Simulation summary

Q: What does HISS give for an interfacial Si dangling bond with two Si and one O neighbours at SiO₂ on Si₀.₇₅Ge₀.₂₅(001) coherently strained to Si (0.7 Å into the Si0.75Ge0.25 from interface 2, total charge 0, reaction: Si-H + HF → Si-F + H2) (remark: one path at one site in one model; an end point may not be fully relaxed; not checked against measurements)?
A: The E_rel of the initial state (ref. charge-neutral passivated site alone and free HF) is 0.21 eV, the relative energy of the transition structure (zero: neutral passivated defect alone + gaseous HF) is 1.66 eV and the reaction energy from isolated reactants to isolated products is -0.91 eV.

Q: What does RPBE give for a Si dangling bond with mixed back-bonding (two C, one N) near nitrided-SiO₂-covered 4H-SiC(112̄0) (0.6 Å into the 4H-SiC from interface 2, total charge 0, reaction: Si-H + HF → Si-F + H2) (remark: one path at one site in one model; not checked against measurements)?
A: The E_rel of the initial state (ref. charge-neutral passivated site alone and free HF) is 1.31 eV, the relative energy of the transition structure (zero: neutral passivated defect alone + gaseous HF) is 2.43 eV, the relative energy of the final state (zero = neutral passivated site alone + HF gas) is 0.55 eV and the reaction energy from isolated reactants to isolated products is -1.04 eV.

Q: What does r2SCAN+rVV10 give for a Si dangling bond (backed by two N and one O) near the interface of Si2N2O on Si(001) (3.5 Å into the amorphous Si2N2O from interface 1, total charge 0, reaction: Si-H + HF → Si-F + H2) (remark: one path at one site in one model; not checked against measurements)?
A: The E_rel of the initial state (ref. charge-neutral passivated site alone and free HF) is -0.28 eV, the relative energy of the transition structure (zero: neutral passivated defect alone + gaseous HF) is 1.14 eV and the reaction energy from isolated reactants to isolated products is -1.39 eV.

Q: What does r²SCAN give for Si dangling bond with two Si and one O back bonds near the interface of Si(001) with a HfO₂/SiO₂ stack (0.5 Å into the Si from interface 4, the lower (001) face of Si against SiO2, total charge 0, reaction: among the atoms of Si-H + HF, a step that breaks Si-H, O-H and Hf-F and forms Si-F, Hf-H and H-H) (remark: one path at one site in one model; the start differs between HSE06 and r2SCAN; not checked against measurements)?
A: The E_rel of the initial state (ref. charge-neutral passivated site alone and free HF) is -0.58 eV.

Task: estimate the RPBE result for an unsaturated bond on a Ga atom bonded to three N atoms, close to the interface of Si₃N₄ on the polar faces of Al₀.₂₅Ga₀.₇₅N (0.6 Å into the Al0.25Ga0.75N from interface 1, the metal face, (0001), of Al0.25Ga0.75N against Si3N4, total charge 0, reaction: Ga-H + HF → Ga-F + H2) (remark: one path at one site in one model; the bonds that change differ from those named; the start was held apart, and is no minimum; not checked against measurements).
Answer: E_rel of the initial state (ref. charge-neutral passivated site alone and free HF) 2.64 eV

Task: estimate the HSE result for a Si dangling bond (backed by three Si, a centre of the Pb family) near the interface of structural model 2 of the Si(001)/SiO₂ interface (1.2 Å into the Si from interface 2, total charge 0, reaction: Si-H + HF → Si-F + H2) (remark: one path at one site in one model; not checked against measurements).
Answer: E_rel of the initial state (ref. charge-neutral passivated site alone and free HF) 0.12 eV and reaction energy from isolated reactants to isolated products -0.57 eV

Task: estimate the r²SCAN result for an unsaturated Ga bond with As_2O back-bonds near the interface of Al₂O₃ on cation-terminated In₀.₅Ga₀.₅As(001) (0.5 Å into the In0.5Ga0.5As from interface 2, the lower cation-terminated (001) face of In0.5Ga0.5As against Al2O3, total charge 0, reaction: Ga-H + HF → Ga-F + H2) (remark: one path at one site in one model; not checked against measurements).
Answer: E_rel of the initial state (ref. charge-neutral passivated site alone and free HF) -0.42 eV, relative energy of the transition structure (zero: neutral passivated defect alone + gaseous HF) -0.30 eV, relative energy of the final state (zero = neutral passivated site alone + HF gas) -1.10 eV and reaction energy from isolated reactants to isolated products -1.22 eV